| formula | case | method | remark | result |
|---|---|---|---|---|
| surface reaction cyclo[C(CH(CH₃)₂)CH(O)CHC(CH₂)CHCH](a) → cyclo[C(C(CH₃)₂)CH(O)CHC(CH₂)CHCH](a) + H(a) on the Ru(0001) facet | - | r²SCAN+rVV10//rev-vdW-DF2 | not checked against measurements | reaction energy (each species adsorbed separately) -0.10 eV |
| NF₂ on hydroxylated α-cristobalite SiO₂(101) with 4.9 Q3 silanols per nm² | coverage 0.61 per nm², reacted: split into NOHF (with OH from the surface, unbound) and F (on Si), 1 F-N bond opened | r²SCAN+rVV10 | this method missed its lab check; other products may be lower | reactive adsorption energy from the gas (negative if exothermic) -1.47 eV |